Task: estimate the a model fitted to full electron-phonon transport (PBEsol, on bands fitted to HSE06's) result for CuCdAlS$_3$ in Cm, No. 8.
Answer: n-type PF_max 5.8 μW/(cm K²)